Compound; Symmetry; Method; Result
orthorhombic KNaAsSe3; Cmcm; r²SCAN+rVV10; "colour CIELAB (L*) 48; colour CIELAB (a*) -1; colour CIELAB (b*) -1; colour CIELAB (C*) 1"
CaIr2ZnSi; P4/nmm; r²SCAN; "states at the Fermi level per eV per atom of its element (Ca 3d) 0.13; states at the Fermi level per eV per atom of its element (Ir 5d) 0.23; states at the Fermi level per eV per atom of its element (Zn 3d) 0.010; states at the Fermi level per eV per atom of its element (Si 3p) 0.17"
AuTaTe5; Cmcm; r²SCAN+rVV10; "absorption of a small sphere in water (400 to 700 nm) 18 μm²/μm³; absorption of a small sphere in water (700 to 1350 nm) 5.3 μm²/μm³"
tetragonal ZrCoNi2; P4/mmm; r²SCAN; "colour CIELAB (L*) 85; colour CIELAB (a*) -4; colour CIELAB (b*) 4; colour CIELAB (C*) 6"
AlPSe4; I222; r²SCAN with spin–orbit coupling; "valence spin splitting 25 meV; conduction spin splitting 0.00 meV; conduction spin splitting coefficient α 0.05 eV Å"
trigonal CsRbRhF6; P3m1; r²SCAN shifted to the HSE06 gap; "refractive index at long wavelengths 1.62; electronic permittivity 2.62; refractive index at 589 nm 1.66; birefringence at long wavelengths 0.028; birefringence at 589 nm 0.049; onset of direct absorption at 1 per μm 2.40 eV"
monoclinic Y5SiS5; C2/m; r²SCAN; "unscreened plasma energy of free electrons 2.95 eV; least unscreened plasma energy over polarisations 2.58 eV; lowest plasmon 1.12 eV; width of clear window above plasmon 0.20 eV; sunlight absorbed by an opaque piece 71 %; daylight through a 10 nm film 63 %"
Ag3CrTi3S8; R-3m; r²SCAN; "field gradient Vzz (Ag) -3.11 ×10²¹ V/m²; field gradient's asymmetry (Ag) 0.26; field gradient Vzz (Cr) -1.74 ×10²¹ V/m²; field gradient's asymmetry (Cr) 0.00; quadrupole coupling size (Cr) 6.29 MHz; highest NQR line (Cr) 3.15 MHz"
TlCrSn2Cl8; P-1; HSE; sizes of the largest moments within atomic spheres (Cr) 2.75 μB
AuGe(PO4)2; C2/m; r²SCAN; distance to the next valence band of its spin 0.01 eV
LiMo2SbO8; C2/c; r²SCAN; bulk modulus 66 GPa
La3Ni2Ge2; Immm; r²SCAN; "elastic constant (C44) 7.0 GPa; elastic constant (C55) 22.0 GPa; elastic constant (C66) 41.3 GPa"
orthorhombic La3Ga5; Cmcm; r²SCAN; energy of formation -0.73 eV/atom
NaPt5Ge2; Immm; r²SCAN; "reflectance (450 nm) 57 %; reflectance (550 nm) 55 %; reflectance (633 nm) 58 %; reflectance (650 nm) 58 %"
monoclinic Am(IO3)3; P21/c; r²SCAN; "effective density of valence states at 300 K 9.5e+20 per cm³; distance to the next valence band of its spin 0.00 eV; distance to the valence top of the other spin 1.89 eV"
tetragonal iron mercury thiocyanate; I-4; r²SCAN; "quadrupole coupling size (N) 1.58 MHz; highest NQR line (N) 1.43 MHz; field gradient Vzz (S) 19.2 ×10²¹ V/m²; field gradient's asymmetry (S) 0.73; quadrupole coupling size (S) 32.3 MHz; highest NQR line (S) 17.5 MHz"
tetragonal Cs3PoF8; I-42m; r²SCAN; "magnetisation 0.047 T; spin polarisation at Fermi level 22 %"
KCrSnTe3; P21/m; r²SCAN+rVV10; "electrons per atom (filled shells, K 3p) 6.0; band centre from the valence band top (filled shells, K 3p) -14.70 eV; electrons per atom (filled shells, Cr 3d) 4.8; band centre from the valence band top (filled shells, Cr 3d) -2.30 eV; electrons per atom (filled shells, Sn 5s) 1.7; band centre from the valence band top (filled shells, Sn 5s) -6.53 eV"
cubic SrPdCu4; F-43m; r²SCAN; "mean Bader basin volume (Sr) 15.4 Å³; mean Bader basin volume (Pd) 20.6 Å³; mean Bader basin volume (Cu) 14.1 Å³"
tetragonal Sc4FeAu3; P4/mmm; r²SCAN; "colour CIELAB (L*) 69; colour CIELAB (a*) 10; colour CIELAB (b*) 7; colour CIELAB (C*) 13"
monoclinic Pb7Bi4Se13; C2/m; r²SCAN+rVV10; "electrons per atom (filled shells, Pb 6s) 1.9; band centre from the valence band top (filled shells, Pb 6s) -7.34 eV; electrons per atom (filled shells, Pb 6p) 1.6; electrons per atom (filled shells, Bi 6s) 2.0; band centre from the valence band top (filled shells, Bi 6s) -10.46 eV; electrons per atom (filled shells, Bi 6p) 2.3"
trigonal SrMnRhO6; P312; HSE; calculated band gap 0.98 eV
monoclinic AgCdInS3; Cm; HSE; "calculated least direct gap 1.25 eV; calculated band gap with spin-orbit coupling 1.24 eV"
monoclinic Li3Y(BO3)2; P21/c; r²SCAN; "energy above hull 0.0 meV/atom; cohesive energy 6.01 eV/atom; density 3.08 g/cm³"